When the reaction [C2H5O]* + MoO2Cl2 → Cl* + [C2H5O]MoO2Cl at a full inhibitor layer of ethanol (bound by EtOH + OH* → C2H5O* + H2O; 3.4 per nm²) on amorphous SiO2 with 4.1 OH per nm² (1.45 nm² cell, gas at 10 Pa) is calculated with transition-state theory on ωB97M-V//r²SCAN+rVV10 (remark: not checked against measurements; an unconfirmed saddle; one patch of a glass that a learned potential made; the slab has a lower form; with estimated vibrations), the activation energy for reaction out of the adsorbed state from the Arrhenius equation at 400 °C is 1.06 eV, the log k (base 10, k in s⁻¹) for the surface reaction from the adsorbed state at 400 °C is 3.7, the log10 of the backward rate constant (s⁻¹) at 400 °C is 10.0 and the log10 of the reactive sticking coefficient at 400 °C is -9.2.
We ran transition-state theory on rev-vdW-DF2//r²SCAN+rVV10 on the reaction N-H* + HfCl4 → N-HfCl3* + HCl at a full inhibitor layer of CF3COOH (bound by CF3COOH + NH2* → C2O2F3* + NH3; 3.4 per nm²), less one molecule per cell, on a-Si3N4 with 4.3 NH2/nm² and 4.3 NH/nm² (cell footprint 1.16 nm², gas pressure set to 10 Pa) (remark: not checked against measurements; its edge-sharing tetrahedra may be unusually reactive; one patch of a glass that a learned potential made; the slab has a lower form; with estimated vibrations) and found that its activation energy for reaction out of the adsorbed state from the Arrhenius equation at 250 °C is 0.91 eV, its log k (base 10, k in s⁻¹) for the surface reaction from the adsorbed state at 250 °C is 4.3, its log10 of the backward rate constant (s⁻¹) at 250 °C is 11.4 and its log10 of the reactive sticking coefficient at 250 °C is -6.1.
We ran transition-state theory on optB88-vdW//r²SCAN+rVV10 on the reaction Mo(PhEt)2 → C16H19Mo* + H* (by C-H scission; Mo(PhEt)2 = bis(ethylbenzene)molybdenum) at a full inhibitor layer of pyridine (bound by pyridine → C5H4N* + ½ H2; 4.7 per nm²), less one molecule per cell, on clean (110) surface of tungsten (cell footprint 1.48 nm², gas pressure set to 10 Pa) (remark: not checked against measurements; a spectator ligand has slipped on or left its metal; other bonds change too; the inhibitors move aside, over an unknown barrier; with estimated vibrations) and found that its activation energy for reaction out of the adsorbed state from the Arrhenius equation at 250 °C is 0.95 eV, its log k (base 10, k in s⁻¹) for the surface reaction from the adsorbed state at 250 °C is 2.5 and its log10 of the backward rate constant (s⁻¹) at 250 °C is 5.6.